| Formula | Case | Theory | Remark | Result |
|---|---|---|---|---|
| amorphous In-Ga-Zn oxide (In:Ga:Zn = 1:4:1) | Ga atom (bonded to 5 O and 1 H; to 5 O without the defect; 1.65 Å from the defect) at interstitial H (charge -1; as H on metal; nearest metals Ga at 1.6 Å, Ga at 1.6 Å, Ga at 2.5 Å, Ga at 3.1 Å and Ga at 3.3 Å) | r²SCAN | such values missed their lab check; a learned potential made the glass; usually not the lowest form at this charge; includes a lasting rearrangement of the glass | ⁷¹Ga quadrupole coupling constant (C_Q) 11.8 MHz; asymmetry ηQ of the quadrupole coupling tensor 0.71 |
| Ga-Zn-O in the amorphous phase (Ga:Zn at. ratio 5:1) | Ga atom (bonded to 4 O at 1.82 to 1.87 Å) (the higher in coupling of 2 such), undefected host, quenched structure no. 8 | HSE06 on r2SCAN geometries | such values missed their lab check; a learned potential made the glass | ⁷¹Ga quadrupole coupling constant (C_Q) 11.4 MHz |
| In-Ga-O in the amorphous phase (In:Ga at. ratio 1:5) | Ga atom (bonded to 5 O; 3.96 Å from the defect) at an O vacancy holding one H (charge -1; as H on metal; the missing O was bonded to 1 In and 2 Ga; nearest metals In at 1.9 Å, Ga at 2.0 Å, Ga at 2.8 Å, Ga at 3.5 Å and Ga at 3.6 Å) | HSE06 on r2SCAN geometries | such values missed their lab check; a learned potential made the glass; it may ionize in a larger cell; metals trap two of the electrons, and in HSE06 such forms are almost never as stable as charge +1 | ⁷¹Ga quadrupole coupling constant (C_Q) 13.5 MHz |
| amorphous Ga-Zn oxide (Ga:Zn = 2:1) | Ga atom (bonded to 4 O at 1.79 to 1.87 Å) (the higher in coupling of 2 such), defect-free, quenched sample 4 | r²SCAN | such values missed their lab check; a learned potential made the glass | ⁷¹Ga quadrupole coupling constant (C_Q) 21.7 MHz; asymmetry ηQ of the quadrupole coupling tensor 0.41 |